First-principles data

At the r2SCAN level, CaNiGe (100) (space group P4/nmm, #129) (10.3 Å thin film) shows a calculated bandgap of 0.00 eV.